## vacant O site near the boundary between non-crystalline HfO2 and non-crystalline In3GaZn2O8, 4.4 Å from interface 1 in a-HfO2, coordinated by 3 Hf
TASK results
remark: one site in one model; one charge is only metastable; the defect moves or rebonds away from this site; not converged with the cell's size; a lower structure may be missing; the same calculation in HSE06 missed its lab check
transition level above valence band of amorphous In3GaZn2O8 (+2/+1): 4.89 eV
transition level above valence band of amorphous In3GaZn2O8 (+2/0): 3.69 eV

## interstitial-type H defect near the boundary of non-crystalline Al2O3 on non-crystalline In3GaZn2O8, amorphous Al2O3 layer, 0.2 Å away from interface 2, bonded to 1 oxygen when the charge is +1 and to 1 gallium when it is -1
r2SCAN results
remark: one site in one model; one charge is only metastable; the same calculation in HSE06 missed its lab check
transition level above valence band of amorphous In3GaZn2O8 (+1/-1): 2.47 eV